Simulation summary

| compound | case | method | remark | mean Cl-In ICOHP (added Cl bonded to 1 Ga and 1 In) [eV] | mean Cl-In bond order ICOBI (added Cl bonded to 1 Ga and 1 In) | mean Cl-Ga ICOHP (added Cl bonded to 1 Ga and 1 In) [eV] | mean Cl-Ga bond order ICOBI (added Cl bonded to 1 Ga and 1 In) |
|---|---|---|---|---|---|---|---|
| a rearranged form of amorphous InGaZnO4 with OH, after replacing 6.9 OH per nm² by Cl | 1.16 nm² cell | r2SCAN+rVV10 | a rebuilt layer, which a real surface needn't reach; from a provisional projection; one patch of a glass that a learned potential made | -3.28 | 0.44 | -4.97 | 0.61 |